First-principles data

LaPd5Sn2 (I4/mmm) | LDA | average DOS within approximately ±0.4 eV of the Fermi level: 0.346 states/eV per atom
Ga3Ir3LiMg2Ni3 (No. 44) | HSE06 | average DOS within approximately ±0.4 eV of the Fermi level: 0.218 states/eV per atom | alloy formation enthalpy from the F-43m parent compounds MgIrNiGa and LiIrNiGa: -8.475 meV atom⁻¹
Co6Sn3TiV2 (No. 71) | LDA | average DOS within approximately ±0.4 eV of the Fermi level: 1.143 states/eV per atom | spin polarisation of the electronic states near the Fermi level: 2.64 % | largest atomic spin magnetic moment: 0.894 μB
NiPdTi4 (No. 123) | PBEsol | average DOS within approximately ±0.4 eV of the Fermi level: 0.827 states/eV per atom
MnRu3Si4Y2 (No. 21) | HISS | average DOS within approximately ±0.4 eV of the Fermi level: 0.306 states/eV per atom | spin polarisation of the electronic states near the Fermi level: -9.20 % | largest atomic spin magnetic moment: 3.998 μB
MgPt2ScSr (No. 22) | PBEsol+SOC | average DOS within approximately ±0.4 eV of the Fermi level: 0.505 states/eV per atom
C2NbSiTi2 (No. 187) | PBEsol | average DOS within approximately ±0.4 eV of the Fermi level: 0.376 states/eV per atom | shear modulus (VRH average): 117.7 GPa | isotropic Young's modulus in the Voigt–Reuss–Hill (VRH) scheme: 298.0 GPa | elastic tensor component C11: 327.6 GPa | elastic tensor component C12: 132.3 GPa | elastic tensor component C13: 162.4 GPa
BaMgOSr2 (No. 123) | HSE06 | average DOS within approximately ±0.4 eV of the Fermi level: 0.531 states/eV per atom | shear modulus (VRH average): 20.09 GPa | isotropic Young's modulus in the Voigt–Reuss–Hill (VRH) scheme: 49.30 GPa | highest Γ-point phonon frequency of the simulation cell: 199.7 1/cm | νH: 0.227 | longitudinal wave speed cL in a polycrystal: 3.931 km/s
CrLi3Mo2O6 (No. 12) | optB86b-vdW (remark: not the ground state) | average DOS within approximately ±0.4 eV of the Fermi level: 0.223 states/eV per atom | spin polarisation of the electronic states near the Fermi level: -10.78 % | largest atomic spin magnetic moment: 2.115 μB
Y2Zn4AlGa3 (C222) | r²SCAN+rVV10 | average DOS within approximately ±0.4 eV of the Fermi level: 0.229 states/eV per atom | alloy formation enthalpy from the I4/mmm parent compounds YZn2Ga2 and YZn2Al2: -0.526 meV atom⁻¹
Lu5ScTaO12 (P1) | r²SCAN (remark: doubtful: the average over energy may be far from the value at the Fermi level itself, and can even change the other way) | average DOS within approximately ±0.4 eV of the Fermi level: 0.524 states/eV per atom
CrPtZr2 (No. 65) | MS1 | average DOS within approximately ±0.4 eV of the Fermi level: 0.728 states/eV per atom | spin polarisation of the electronic states near the Fermi level: -44.37 % | largest atomic spin magnetic moment: 1.062 μB